DFT results

With DD-PBE0 on HSE06 geometries, we obtain for magnesium at the boron position adjacent to hydrogen at an interstitial site (Mg$_{\mathrm{B}}$–H$_{\mathrm{i}}$) in cubic BN (charge -1, spin 1/2, about C3v symmetry, nucleus: N with 3 B at 1.50 to 1.51 Å and 1 Mg at 1.85 Å, 2.0 Å from the atom with the most spin, mean of 3 alike) (remark: this charge is never the stable one) an isotropic ¹⁴N hyperfine coupling a of 14.9 MHz, an axial ¹⁴N hyperfine coupling b (A∥ = a + 2b) of 3.00 MHz, a quadrupole coupling eQVzz/h of ¹⁴N of -3.35 MHz and a net spin on the atom (in its Voronoi cell) of 0.048 electrons.